ordered Mg0.25Hg0.75S in I-42m, #121 was studied in mBJ, where its hole mass (harmonic mean over directions) equals 0.467 m_e.
Ge4RuP4 in P1 was studied in DFT (r2SCAN), where its hole mass (harmonic mean over directions) equals 1.070 m_e.